Simulation summary

| compound | symmetry | system | functional | remark | surface energy [J/m²] | experimental value |
|---|---|---|---|---|---|---|
| CaGa2Si2As2 | R-3m | (11-26) surface | r2SCAN | - | 0.98 | - |
| (01-15)-oriented rhombohedral InSnGeAs surface | R3m, #160 | - | r2SCAN+rVV10 | - | 0.96 | - |
| (001)-oriented tetragonal LiHf3N4 surface | I4/mmm, #139 | - | r2SCAN | - | 1.48 | - |
| (10-12)-oriented trigonal GeBrCl surface | P3m1, #156 | - | r2SCAN | - | 0.01 | - |
| (010)-oriented monoclinic Na2GaAlSn4 surface | P21, #4 | - | r2SCAN | may be polar | 0.64 | - |
| (111)-oriented tetragonal HfZnGa2 surface | P4/mmm, #123 | - | r2SCAN | - | 1.23 | - |
| rock-salt PbSe | Fm-3m | (110) surface | r2SCAN+rVV10 | - | 0.48 | - |
| (10-10)-oriented hexagonal MgCo6Si6 surface | P6/mmm, #191 | spin-unpolarized | r2SCAN | - | 2.01 | - |
| (331)-oriented spinel MgRh2O4 surface | - | - | r2SCAN | - | 2.05 | - |
| Nd2Bi | I4/mmm | (112) surface | r2SCAN+rVV10 | - | 0.94 | - |
| (31-1)-oriented monoclinic ZnAlSiAsTe3 surface | Cm, #8 | - | r2SCAN | - | 0.39 | - |
| (131)-oriented orthorhombic ordered Mg0.25Cd0.75Sb2 surface | C222, #21 | - | r2SCAN+rVV10 | - | 0.54 | - |
| (10-11)-oriented rhombohedral Ir4Ge3Sb6Te3 surface | R-3, #148 | - | r2SCAN | may be polar | 0.92 | - |
| (116)-oriented tetragonal MgPdAs surface | I4/mmm, #139 | - | PBEsol | - | 0.94 | - |
| Zn3Al3N5 | R3m | (11-20) surface | r2SCAN | - | 1.83 | - |
| (02-21)-oriented rhombohedral BaLaNb2O3N3 surface | R3, #146 | - | r2SCAN | perhaps lowered by a distortion | 1.17 | - |
| CsAuSi2Cl6 | Pa-3 | (100) surface | r2SCAN | - | 0.06 | - |
| RbLu7Ga6Si2O24 | C2 | (10-1) surface | r2SCAN | - | 1.12 | - |
| (011)-oriented orthorhombic BaMgPt2O6 surface | Pnma, #62 | - | r2SCAN | may be polar | 1.28 | - |
| (10-11)-oriented trigonal Mn2Sb2O7 surface | P31, #144 | - | r2SCAN+U | may be polar | 1.22 | - |
| BiScTe | P4/nmm | (001) surface | r2SCAN+rVV10 | - | 0.51 | - |
| ReB2-type RuB2 | P63/mmc | (21-30) surface | r2SCAN+rVV10 | - | 3.01 | - |
| (100)-oriented tetragonal YSiF surface | P4/nmm, #129 | - | r2SCAN | - | 0.71 | - |
| (321)-oriented tetragonal PbGa2Te4 surface | I422, #97 | - | r2SCAN+rVV10 | - | 0.36 | - |
| NiBe3 | Pm-3m | (221) surface, no spin | r2SCAN | - | 2.40 | - |
| (321)-oriented cubic B2O3 surface | I213, #199 | - | r2SCAN | - | 0.25 | B2O3 (phase not stated): mean surface energy = 0.096 J/m² (solid) |
| (102)-oriented tetragonal MgBeS2 surface | I-42d, #122 | - | r2SCAN | - | 0.63 | - |
| (110)-oriented orthorhombic HfGeO4 surface | Cmmm, #65 | - | r2SCAN | - | 1.13 | - |
| BOF | Pca21 | (010) surface | r2SCAN | - | 0.03 | - |
| (010)-oriented orthorhombic CsRbZn2MnTe4 surface | Ima2, #46 | - | r2SCAN+rVV10 | - | 0.31 | - |
| (100)-oriented monoclinic Mg3Sb2 surface | P2/m, #10 | - | r2SCAN | - | 0.42 | - |
| (20-1)-oriented monoclinic CoAl(BO3)2 surface | P2/c, #13 | spin-unpolarized | r2SCAN | may be polar | 1.85 | - |